[HSE06 ΔSCF on r2SCAN+rVV10 geometries] hydroxylated monoclinic HfO2(-111), with 2.3 terminal OH, 2.3 bridging OH and 2.3 H2O per nm², surface Hf atom (bonded to 6 O, and to O of the adsorbate; 2.0 Å below the adsorbate-free surface's top heavy atom) beside intact adsorbed Mo(CO)6, coverage 0.76 per nm² (remark: its lab check passed, but had no case like this; less sure for a transition metal in a compound): core-level Hf 4f7/2 binding-energy shift (relative to the substrate's own line) = 0.34 eV